crystal & symmetry & system & functional & remark & result \\
\hline
amorphous In-Ga-Zn oxide (In:Ga:Zn = 1:2:1) & - & In atom (neighbours O at 2.03, 2.12, 2.14, 2.16, 2.26 and 2.59 Å; nearest metal Ga at 3.24 Å; 2.59 Å from the defect) at interstitial H (charge +1; as a hydroxyl; nearest metals In at 2.5 Å, Ga at 2.5 Å, In at 2.6 Å, Ga at 3.0 Å and Ga at 3.0 Å) & r²SCAN & such values missed their lab check, which had only other elements; a learned potential made the glass; includes a lasting rearrangement of the glass & ¹¹⁵In NMR quadrupolar coupling parameter C_Q -276 MHz; quadrupolar asymmetry 0.55 \\
Rh$_2$Si(101) surface & No. 62 & outer planes as cut: Rh/Rh/Si/Rh at depths of 0.0/0.2/0.5/0.8 Å, axes: 5.5 × 3.9 × 7.4 Å & r2SCAN+rVV10//rev-vdW-DF2 & not checked against measurements & surface energy γ (at mid-range chemical potentials) 3.01 J/m2 \\
dissociation of adsorbed Zn(N(CH$_3$)$_2$) into Zn* and N(CH$_3$)$_2$* on Mo(110) & - & - & harmonic transition-state theory on optB88-vdW//rev-vdW-DF2 & the same calculation in rev-vdW-DF2 missed its lab check on barriers; the saddle has no imaginary mode on a rigid slab; the barrier may be too low, as DFT didn't follow the whole path & log10 k$_f$(200 °C) in s⁻¹ 13.0; log10 k$_f$(300 °C) in s⁻¹ 13.0; log10 k$_f$(400 °C) in s⁻¹ 13.1; common logarithm of the rate constant of the back reaction in s⁻¹ per site, at 300 °C and unit coverages 8.1 \\
the gas-phase dissociative ionization e⁻ + GeCl2(PMe3) → GeCl2 + PMe3⁺ + 2 e⁻ & - & - & PBE0-D3(BJ)//ωB97X-D3(BJ) & not checked against measurements & E$_{th}$ (thermochemical, 0 K) 8.83 eV \\
clean TiN (100) facet & - & reaction [C5H4N]* + Ru(EtCp)2 → EtCp* + [C5H4N]Ru(EtCp)* (Ru(EtCp)2 = bis(ethylcyclopentadienyl)ruthenium) at a full inhibitor layer of pyridine (bound by pyridine → C5H4N* + ½ H2; 4.5 per nm²), less one molecule per cell,, 1.78 nm² periodic slab, gas held at 10 Pa & transition-state theory on r2SCAN+rVV10 & not checked against measurements; a structure isn't fully relaxed; from a constrained structure, not a true saddle; with estimated vibrations & log10 γ (γ = reaction probability per collision) at 250 °C -56.8 \\
gas-phase reaction AlEt3(NHMe2) → AlEt3 + HNMe2 & - & - & a collision-limit estimate on ωB97M-V//PBE0-D3(BJ) & not checked against measurements & common logarithm of an upper bound on the high-pressure-limit rate constant in s⁻¹ at 200 °C 6.2; common logarithm of an upper bound on the high-pressure-limit rate constant in s⁻¹ at 300 °C 8.4; common logarithm of an upper bound on the high-pressure-limit rate constant in s⁻¹ at 400 °C 9.9 \\
amorphous oxide with a metal composition of In:Ga:Zn = 4:2:3 & - & Zn atom (bonded to 4 O at 1.99 to 2.09 Å), pristine, quenched model 2 & LAK on r2SCAN geometries & such values missed their lab check; a learned potential made the glass & C_Q(⁶⁷Zn) 21.8 MHz \\
Si in the symmetric tilt Σ3(112)/[1$\bar{1}$0] GB of fcc Cu & - & on the Cu site under the strongest compression, 1 solute/0.63 nm² & r²SCAN & this method missed its lab check & segregation energy from substitutional solution in bulk copper (negative when the solute is bound) -0.16 eV \\
hydroxylated ($\bar{1}$11) surface of monoclinic ZrO$_2$, with 4.5 bridging OH groups per nm² & - & reaction O-H* + Hf(NMe2)4 → O-Hf(NMe2)3* + HNMe2 (Hf(NMe2)4 = tetrakis(dimethylamido)hafnium) at a full inhibitor layer of bis(dimethylamino)dimethylsilane (bound by SiMe2(NMe2)2 + H* → SiC4H12N* + C2H7N; 2.3 per nm²), less one molecule per cell,, 1.33 nm² periodic slab, gas held at 10 Pa & transition-state theory on ωB97M-V//r2SCAN+rVV10 & not checked against measurements; with estimated vibrations & Arrhenius activation energy of the surface reaction starting from the adsorbed state at 250 °C 0.52 eV; base-10 logarithm of the unimolecular rate constant from the adsorbed state in s⁻¹ at 250 °C 8.1; base-10 logarithm of the reverse rate coefficient in s⁻¹ at 250 °C 7.1; log10 γ (γ = reaction probability per collision) at 250 °C 0.0 \\
reaction Rh(EtCp)(cod)* + O* → Rh(cod)* + cyclo[C(CH2CH3)(O)CHCHCHCH]* on Rh(111) & - & cod: 1,5-cyclooctadiene & harmonic transition-state theory on RPBE//rev-vdW-DF2 & the path may rise further; only an estimate, as no saddle converged & base-10 logarithm of the per-site forward rate constant in s⁻¹ at 200 °C and unit coverages 5.5; base-10 logarithm of the per-site forward rate constant in s⁻¹ at 300 °C and unit coverages 6.7; base-10 logarithm of the per-site forward rate constant in s⁻¹ at 400 °C and unit coverages 7.5; common logarithm of the rate constant of the back reaction in s⁻¹ per site, at 300 °C and unit coverages 1.7 \\
gaseous SiH2(NHtBu)2 & - & name: bis(tert-butylamino)silane (BTBAS) & r2SCAN-D4//ωB97X-D3(BJ) & not checked against measurements & ionisation energy (vertical) 7.75 eV; ionization energy (adiabatic) 7.57 eV \\
reaction Ru(C6H6)(tmm)* → Ru(C6H6)* + tmm* on Ru(0001) & - & tmm: trimethylenemethane & harmonic transition-state theory on r2SCAN+rVV10//rev-vdW-DF2 & the same calculation in rev-vdW-DF2 missed its lab check on barriers; the path may rise further; only an estimate, as no saddle converged & log10 k$_f$(200 °C) in s⁻¹ -5.5; log10 k$_f$(300 °C) in s⁻¹ -2.5; log10 k$_f$(400 °C) in s⁻¹ -0.4; common logarithm of the rate constant of the back reaction in s⁻¹ per site, at 300 °C and unit coverages -27.7; log10 of the reaction probability per incident gas molecule at 300 °C -0.8 \\
the third transition state in the aqueous oxidation of the Si-Si bond of Si(OH)3-SiH3 (a cluster model of silicon) by H2O2 & - & 2 further explicit waters, etchant at 1 mol/L, multistep oxidation; at this point: Si-O forms, Si-Si breaks, O-O breaks and H transfer & B3LYP-D4/C-PCM & - & silicon–silicon separation along the bond to the leaving group 2.462 Å; magnitude of the imaginary wavenumber 442 cm-1 \\
non-crystalline SiO$_2$ carrying 4.1 OH per nm² of surface & - & C atom (bonded to 3 H and In; C-In 2.18 Å; one of 2 alike) of intact adsorbed InMe3, at a coverage of 0.69/nm² & HSE06 ΔSCF on r2SCAN+rVV10 geometries & its lab check passed, but had no case like this; one small patch, and a learned potential made the glass; the surface is metastable, as it has a lower form & C 1s BE (vs. E$_{vac}$ of the adsorbate-free surface, one-point calibration to experiment) 289.04 eV \\
InGaZnO$_4$ & No. 10 & Hf incorporated on the In sublattice paired with an In vacancy defect, Ga and Zn ordered in rows, charge -1, spin 1/2, on the In site with 6 O at a mean 2.19 Å and the In site with 6 O at a mean 2.19 Å, about C1 symmetry, nucleus: In with 6 O at 2.14 to 2.22 Å, 5.07 Å from the atom with the most spin & PBEsol on HSE06 geometries & - & spin density integrated over the atom's Voronoi cell 0.000 electrons \\
diamond (C) & - & interstitial O, neutral point defects, number density 1·10²⁰ cm⁻³ & r2SCAN + T-matrix and Boltzmann transport & this method missed its lab check; rough, as an atom is too loosely held to be harmonic & k$_L$ (T = 200 K) 1770 W/(m·K); k$_L$ (T = 400 K) 715 W/(m·K); k$_L$ (T = 600 K) 543 W/(m·K) \\
NiSi & Pnma & 0.2 at.% excess Ni & PBEsol + transition-state theory with r2SCAN vibrations & the same calculation in r2SCAN missed its lab check on diffusion in compounds; a lower path may exist & activation energy for net-transport (non-tracer) diffusion of Ni along the c axis at 300 °C 2.43 eV; log10 of the mass-transport (non-tracer) diffusion coefficient of Ni along the c axis in cm²/s at 100 °C -33.2; log10 of the mass-transport (non-tracer) diffusion coefficient of Ni along the c axis in cm²/s at 300 °C -21.8; log10 of the mass-transport (non-tracer) diffusion coefficient of Ni along the c axis in cm²/s at 400 °C -18.6 \\
the gas-phase dissociation C5Me5H → C9H13 (SMILES CC1=C(C)C(C)=C(C)[CH]1) + CH3 & - & parent molecule: pentamethylcyclopentadiene & ωB97M-V//ωB97X-D3(BJ) & not checked against measurements & bond cleavage energy at 0 K 2.87 eV \\
reaction BH$_3$(CO)(g) + e⁻ → BH$_2$(CO)⁺(g) + H(g) + 2e⁻ & - & - & CCSD(T)//ωB97X-D3(BJ) & not checked against measurements & E$_{th}$ (thermochemical, 0 K) 11.79 eV \\
non-crystalline Al$_2$O$_3$ carrying 7.2 OH per nm² of surface & - & C atom (bonded to 2 H, N and C) of intact adsorbed HNEtMe, at a coverage of 0.90/nm² & HSE06 ΔSCF on r2SCAN+rVV10 geometries & one small patch, and a learned potential made the glass; the surface is metastable, as it has a lower form & C 1s BE (vs. E$_{vac}$ of the adsorbate-free surface, one-point calibration to experiment) 291.31 eV \\
gaseous BH2(AsH3) & - & name: (arsine)dihydridoboron & PBE0-D3(BJ)//ωB97X-D3(BJ) & not checked against measurements & anion VDE (rearranged anion structure) 3.17 eV \\
the aqueous conversion of [Ce(HO2)(OH)(H2O)5]⁺ (dodecahedral, doublet, ligand bound by 1 O and 1 OH, protonated at coordinated O) to [Ce(HO2)(OH)(H2O)4]⁺ (pentagonal bipyramidal, doublet, ligand bound by 1 O and 1 OH, protonated at coordinated O) & - & balanced by liquid water; ligand, in any protonation state: peroxide & ωB97M-V/SMD//B3LYP-D4 with 12 explicit outer waters and a learned potential's vibrations & not checked against measurements; unsure by about 10 kJ/mol & standard Gibbs energy change (ΔG°, 25 °C) 16.0 kJ/mol \\
amorphous Ga2O3 & - & Ga atom (neighbours O at 1.86, 1.89, 1.89, 1.97 and 2.04 Å; nearest metal Ga at 2.93 Å; 2.09 Å from the defect) at an O vacancy (charge +2; the missing O was bonded to 3 Ga; nearest metals Ga at 2.1 Å, Ga at 2.1 Å, Ga at 2.3 Å, Ga at 2.7 Å and Ga at 3.1 Å) & r²SCAN & not checked against measurements; a learned potential made the glass; without the cell's charged background, about 0.2 eV higher per unit of positive charge; with the core hole its sign may differ & ΔE$_B$(Ga 1s, initial state) with respect to the pristine-film Ga average 0.23 eV; defect-induced initial-state shift in the Ga 1s binding energy of the same atom 0.67 eV \\
Ge & - & substitutional N atom paired with a substitutional Si atom, at the measured lattice, charge +1, C3v symmetry, local vibrational mode: the highest of 4, shared by the defect's N and Si & r²SCAN & - & ω$_{harm}$ 491 cm-1; harmonic vibrational frequency (64-site supercell, single k-point) 486 cm-1; harmonic LVM frequency ω with ³⁰Si instead of ²⁸Si as the defect Si atom 487 cm-1; harmonic frequency ω with nitrogen-15 substituted for the defect's nitrogen-14 atom 478 cm-1 \\